Computed values

crystal; case; theory; remark; result
SiF2I adsorbed on Si-terminated TaSi2(10-12); -; rev-vdW-DF2; -; "nearest-neighbour Si_ads–Ta_surf distance 2.57 Å; nearest-neighbour I_ads–Si_surf distance 3.09 Å; nearest-neighbour I_ads–Ta_surf distance 3.11 Å; fluorine–silicon bond length in the adsorbate 1.62 Å; silicon–iodine bond length in the adsorbate 2.72 Å"
SiH2Cl2 on clean Ta(110); coverage 0.81 per nm², reacted: split into SiH (on Ta), H (on Ta) and 2 × Cl (on Ta), 1 Si-H and 2 Si-Cl bonds opened; r2SCAN+rVV10; -; "shortest interfacial Si-Ta bond, adsorbate Si to substrate Ta 2.51 Å; shortest interfacial Cl-Ta bond, adsorbate Cl to substrate Ta 2.52 Å; shortest interfacial H-Ta bond, adsorbate H to substrate Ta 2.02 Å"
SiH3(NMe2) adsorbed on bare θ-TaN(0001), ending in Ta; coverage 1.12 per nm², intact; rev-vdW-DF2; "the surface is metastable, as it has a lower form; at best metastable, as a reacted form is lower in r2SCAN+rVV10"; shortest interfacial Si-Ta bond, adsorbate Si to substrate Ta 2.58 Å